Simulation summary

## Pb(111) on NiSi(011) (MnP structure)
r2SCAN+rVV10 results
ideal work of separation (W_sep): 1.44 J m⁻²
effective work of adhesion min(W_sep, 2γ_metal): 0.93 J m⁻²
angle of contact: 0 °
vertical distance across the interface: 2.02 Å